formula; case; functional; remark; result
(111) surface of palladium carrying 1.0 Br per nm² on the terrace; etch step *PdBr + *Br → PdBr2(g) (the Pd is an adatom, and takes Br from the terrace), 1.05 nm² supercell; rev-vdW-DF2//r²SCAN+rVV10; "not checked against measurements; a higher saddle may lie on the way; another form of the site takes a further ligand with no barrier; its electronic state is in doubt; the open-shell product is less sure; the saddle may be that of another motion"; largest cumulative energy rise from any state to a later one on the reaction and desorption pathway 3.89 eV
uncovered (110) surface of TiO2 in the rutile structure; "etch step *Ti + *OH + HF(g) → *Ti-F + H2O(g) (HF turning OH into H2O; once the site has reacted with 1 HF), 1.15 nm² supercell"; ωB97M-V//r²SCAN+rVV10; "not checked against measurements; a better way to the gas may need less; no saddle was found; sensitive to the slab's thickness"; largest cumulative energy rise from any state to a later one on the reaction and desorption pathway 1.75 eV
(2×1)-reconstructed Si(100) carrying one I on every dimer atom; etch step (*Si)2(*SiI)SiI → the surface without it + SiI2(g) (SiI2 leaving, with its neighbour's I), 1.18 nm² supercell; RPBE//r²SCAN+rVV10; "r2SCAN+rVV10 missed its lab check on barriers; a ligand bridges two atoms, which the equation doesn't show; for the first to leave a perfect terrace; includes the strain of a crowded layer; the saddle may be that of another motion"; largest cumulative energy rise from any state to a later one on the reaction and desorption pathway 3.07 eV
N migration (outward) at IrSi(011) (Si termination); axes b < a < c, the most weakly bound atom of an adsorbed layer of 5.1 N atoms/nm² (4 per cell), with the others left on the surface, from its most stable site 2.15 to 4.3 Å deep to that up to 2.15 Å deep; BEEF-vdW on rescaled rev-vdW-DF2 geometries; "not checked against measurements; the layer reconstructs the surface, and other reconstructions may be lower; a whole plane shifted sideways, so it may depend on the slab's size"; effective barrier for the overall process, ZPE not included 1.84 eV